With PBEsol, we obtain for a (111) thin film of TaH<sub>2</sub> (about 10 Å thick, with Cl for the outermost H) a work function of 3.56 eV.